{"formula": "diamond cubic Si", "sg": "Fd-3m", "case": "Re on Si's site, charge -1", "xc": "r2SCAN", "Re displacement from the ideal lattice site [angstrom]": 0.01}
{"formula": "W(OH)F4(a) → WF4(a) + OH(a) at the Si-terminated WSi2(112) surface, tetragonal polymorph", "xc": "RPBE//rev-vdW-DF2", "remark": "this method puts whole depositions too far uphill", "surface reaction energy ΔE, each adsorbate in its own cell [eV]": -0.52}
{"formula": "alpha-aluminum oxide", "sg": "R-3c, no. 167", "case": "Si_{Al}–Si_{Al} pair, in the q = -2 charge state", "xc": "r2SCAN", "remark": "such values missed their lab check, which had only other elements", "initial-state Al 2p core-level binding energy shift relative to the pristine crystal for an atom 3.2 Å from the defect center [eV]": -0.85, "initial-state Al 2p core-level binding energy shift relative to the pristine crystal for an atom 4.2 Å from the defect center [eV]": -0.50, "initial-state chemical shift of the Al 2p binding energy with respect to the defect-free host, averaged over 3 atoms located 4.6 Å from the center of the defect [eV]": -0.91, "initial-state chemical shift of the Al 2p binding energy with respect to the defect-free host, averaged over 2 atoms located 5.0 Å from the center of the defect [eV]": -0.91}
{"formula": "Mo vacancy in a stack of amorphous Al2O3 between Mo(110) electrodes", "case": "electrode plane in contact with the oxide, interface 1, first shell of 3 Al + 10 Mo, defect coverage 8.9×10¹³ cm⁻²", "xc": "r2SCAN", "remark": "one site in one model; the defect moves or rebonds away from this site; includes a wider rearrangement of the stack; not checked against measurements", "formation energy at the electrode's Fermi level (against bcc Mo) [eV]": 0.91}